Calculated properties

formula & method & remark & result \\
\hline
P4/mbm Nb3Si2(111) on Fm-3m Ba2MgWO6(111) & r²SCAN+rVV10 & this method failed a lab check: work of separation & interface separation energy 1.43 J/m2 \\
Cu(100) (Fm-3m) on CaGa2As2(10-14) (R-3m) & r²SCAN+rVV10 & this method failed a lab check: work of separation & interface separation energy 1.54 J/m2 \\
Pt(111) in contact with YF3(010) & r²SCAN+rVV10 & this method failed a lab check: a work of adhesion's change between two substrates & work of interfacial separation per unit area 0.450 J/m2; W_adh (upper limit 2 × metal surface energy) 0.450 J/m2; contact angle θ 142 ° \\
TiN(100) (Fm-3m) on BaHBr(001) (P4/nmm) & r²SCAN+rVV10 & this method failed a lab check: work of separation & interface separation energy 0.363 J/m2 \\
Pd(001) in contact with SnO2(101) & r²SCAN+rVV10 & this method failed a lab check: a work of adhesion's change between two substrates & work of interfacial separation per unit area 1.92 J/m2; W_adh (upper limit 2 × metal surface energy) 1.92 J/m2; contact angle θ 94.8 ° \\
LaP(100) (Fm-3m) on BaSnO3(100) (Pm-3m) & r²SCAN+rVV10 & - & interface separation energy 2.74 J/m2; shortest interatomic distance across the interface 2.53 Å; dipole-induced potential shift at the interface 0.0338 eV \\
Ag2O3(110) (Fdd2) on TiO2(110) (P4_2/mnm) & r²SCAN+rVV10 & - & interface separation energy 0.849 J/m2; shortest interatomic distance across the interface 1.74 Å; dipole-induced potential shift at the interface -0.621 eV \\
Nb(110) in contact with C-ended Ti3AlC(001) & r²SCAN+rVV10 & - & work of interfacial separation per unit area 3.99 J/m2; W_adh (upper limit 2 × metal surface energy) 3.99 J/m2; contact angle θ 52.5 °; interface distance d_int 1.81 Å \\
WC(11-20) (P-6m2) on MoO2(100) (P2_1/c) & r²SCAN+rVV10 & - & interface separation energy 3.11 J/m2; shortest interatomic distance across the interface 1.96 Å; contact potential difference 0.370 eV \\
HfIr3(110) (Pm-3m) on CdO(100) (Fm-3m) & r²SCAN+rVV10 & this method failed a lab check: work of separation & interface separation energy 2.14 J/m2 \\
SrGa2Te4(110) (Cccm) on WSe2(0001) (P6_3/mmc), fit 2 & r²SCAN+rVV10 & - & interface separation energy 0.170 J/m2; shortest interatomic distance across the interface 3.47 Å; dipole-induced potential shift at the interface -0.0651 eV \\
VRhTe4 (2L) & r²SCAN+rVV10 & this method failed a lab check: work of separation & separation work 0.428 J/m2 \\
Lu2WO6(101) (P2/c) on Al2O3(01-12) (R-3c) & r²SCAN+rVV10 & - & interface separation energy 2.62 J/m2; shortest interatomic distance across the interface 1.74 Å; dipole-induced potential shift at the interface 0.175 eV \\
YNi2(110) (Fd-3m) on V(110) (Im-3m) & r²SCAN+rVV10 & - & interface separation energy 4.26 J/m2; shortest interatomic distance across the interface 2.18 Å; contact potential difference -0.953 eV \\
PbS(110) (Fm-3m) on Rb2Se(110) (Fm-3m), fit 2 & r²SCAN+rVV10 & - & interface separation energy 0.754 J/m2; shortest interatomic distance across the interface 2.84 Å; dipole-induced potential shift at the interface 1.22 eV \\
Li(110) (Im-3m) on Rh2P(111) (Fm-3m), fit 2 & r²SCAN+rVV10 & - & interface separation energy 2.22 J/m2; shortest interatomic distance across the interface 2.54 Å; contact potential difference -1.34 eV \\
TiN(100) (Fm-3m) on NaF(100) (Fm-3m), fit 2 & r²SCAN+rVV10 & this method failed a lab check: work of separation & interface separation energy 0.345 J/m2 \\
Cs2PbCl6(100) (Fm-3m) on WO3(001) (P4/nmm) & r²SCAN+rVV10 & - & interface separation energy 0.136 J/m2; shortest interatomic distance across the interface 3.07 Å; dipole-induced potential shift at the interface -0.499 eV \\
CaCN2(01-12) (R-3m) on Ba2ZnN2(001) (I4/mmm) & r²SCAN+rVV10 & - & interface separation energy 0.561 J/m2; shortest interatomic distance across the interface 2.44 Å; dipole-induced potential shift at the interface 0.275 eV \\
Au(110) (Fm-3m) on LiTa3O8(110) (C2/c) & r²SCAN+rVV10 & this method failed a lab check: work of separation & interface separation energy 0.479 J/m2 \\
GaSb(110) (F-43m) on ScNiSb(110) (F-43m) & r²SCAN+rVV10 & - & interface separation energy 2.06 J/m2; shortest interatomic distance across the interface 2.56 Å; dipole-induced potential shift at the interface 0.141 eV \\
TiN(001) on TiO2(101) (anatase structure) & r²SCAN+rVV10 & this method failed a lab check: a work of adhesion's change between two substrates & work of interfacial separation per unit area 1.05 J/m2; W_adh (upper limit 2 × metal surface energy) 1.05 J/m2; contact angle θ 114 ° \\
Sb(0001) in contact with KBr(110) & r²SCAN+rVV10 & this method failed a lab check: a work of adhesion's change between two substrates & work of interfacial separation per unit area 0.200 J/m2; W_adh (upper limit 2 × metal surface energy) 0.203 J/m2; contact angle θ 109 ° \\
Pd2Si(10-10) (P-62m) on Ru(0001) (P6_3/mmc), fit 2 & r²SCAN+rVV10 & - & interface separation energy 3.95 J/m2; shortest interatomic distance across the interface 2.45 Å; contact potential difference -0.365 eV \\